According to rMS-RPBEl, a neutral Au-on-Zn antisite in Mg2Sc2Au2AgZn (P-4m2) (32-atom cell, from the pure elements) (remark: doubtful: it includes the strain energy of another functional's geometry) has a defect formation energy of -0.92 eV. According to r2SCAN+SOC, AlY4Se2 (P2_1/m, #11) has a density of states within about 0.4 eV of the Fermi level of 0.644 states/eV per atom. At the HSE06 level, a neutral Hg-on-Cd antisite defect in Zn2HgCdS4 (I-4, #82) (32-atom cell, from the pure elements) (remark: doubtful: it includes the strain energy of another functional's geometry) shows a defect formation energy of 1.07 eV. According to HSE12s, the Al5Pd4Co (101) surface (P4/mmm, #123) (8.7 Å film) (remark: doubtful: it includes the strain energy of another functional's geometry) has a surface energy of 1.96 J/m2. According to BEEF-vdW, La3MnFeSb3O14 (R-3m) has a density of states within about 0.4 eV of the Fermi level of 0.195 states/eV per atom, a spin polarisation near the Fermi level of -35.58 % and a largest spin moment on one atom of 4.479 μB. At the PBEsol level, a F dopant on an O site (site 2 of 3) in NpNa3O4 (Fmmm, #69) (1 in 16) shows a lattice constant a of 6.646 Å, a lattice constant b of 9.596 Å, a lattice constant c of 13.27 Å, a mean distance from the doped site to its 6 nearest neighbours of 2.420 Å and a change in volume per atom of 0.820 %. According to PBEsol, AgAs2 (P21/c) has a lowest optical phonon at the zone centre (negative if imaginary) of 48.84 cm⁻¹. At the PBEsol level, the (100) surface of TiIr2 (Cmmm) (7.7 Å film) shows a density of states within about 0.2 eV of the Fermi level of 0.884 states/eV per atom. According to rMS-RPBEl, RuZr6Se2 (P-62m, #189) has a density of states within about 0.4 eV of the Fermi level of 0.763 states/eV per atom. At the MACE-MPA-0 (machine-learned potential) level, the Sn2NiMg (100) surface (Cmmm, #65) (9.2 Å film) shows a surface energy of 0.67 J/m2. According to r2SCAN+rVV10, a nanosheet of ZrTl4Se4 (C2/m, #12) (2 layers) has a calculated band gap of 1.31 eV. According to HSE06, the (11-20) surface of YPd2ZnGa2 (P-3m1) (8.5 Å film) (remark: doubtful: it includes the strain energy of another functional's geometry) has a surface energy of 1.28 J/m2. According to HSE06, Ga substituting for Al in Mg3Zn8Al (R3m) (1 in 4) (remark: doubtful) has a density of states within about 0.4 eV of the Fermi level of 0.221 states/eV per atom. According to PET-OMAD-S (machine-learned potential), a neutral Mg-on-Zn antisite defect in ZnLaMg4 (Pmma, #51) (24-atom cell, from the pure elements) has a defect formation energy of 0.75 eV. At the r2SCAN+rVV10 level, a neutral O vacancy in FeAs2O (Pmc2_1, #26) (32-atom cell) shows a mean outward shift of the defect site's first shell of neighbours of -0.426 Å and a largest shift of a host atom of 1.826 Å. According to TPSS, BiSnSr2O6 (Fm-3m, #225) has a density of states within about 0.4 eV of the Fermi level of 0.107 states/eV per atom. At the optB86b-vdW level, the (10-11) surface of HfCu2 (P6/mmm) (15.6 Å film) shows a work function of 4.37 eV. At the LDA level, Al4Zr5 (P6_3/mcm, #193) shows a density of states within about 0.4 eV of the Fermi level of 0.903 states/eV per atom. At the AK13 level, a neutral Ga-on-As antisite defect (site 5 of 6) in Al4GaInAs6 (Pm, #6) (24-atom cell) shows a largest spin moment on one atom of 0.424 μB. According to PBEsol, MoTa2Ti6 (P-3, #147) (remark: without LO-TO splitting) has a top optical phonon of 254 cm-1. At the SevenNet-0+D3(BJ) (machine-learned potential) level, CuNaF3 (Pnma, #62) (remark: doubtful: it relaxed to a cell whose proportions differ from the given one's by over 8%) shows a volume of 11.6 Å³/atom. According to PBEsol, CoRhMgSi (F-43m, #216) has an elastic constant C44 of 86.92 GPa, a Poisson's ratio (Hill average) of 0.319, a longitudinal speed of sound in a polycrystal of 6.366 km/s, a transverse speed of sound in a polycrystal of 3.279 km/s and an elastic Debye temperature of 474.4 K. According to r2SCAN, a neutral Ni vacancy in HfNi2B2 (I4/mmm) (25-atom cell) has a density of states within about 0.4 eV of the Fermi level of 0.511 states/eV per atom. According to SevenNet-0 (machine-learned potential), an Er dopant on an Au site in CuAu I (1 in 16) has a substitution energy of -1.11 eV.